Simulation summary

Crystal  Method  Remark  Result
Fm-3m NdTe(100) on R-3m Bi2Te2Se(0001)  r2SCAN+rVV10  -  minimum atom–atom distance between film and substrate 3.22 Å; interface dipole potential -0.655 eV
Li on CdSe(10-10)  r2SCAN with HSE06 band edges  this method failed a lab check: a barrier's change between two contacts on one III–V crystal; this method failed a lab check: a barrier's change between two nitrides or other such compounds on Si or Ge  n-type Schottky barrier height -0.706 eV; p-type Schottky barrier height 2.12 eV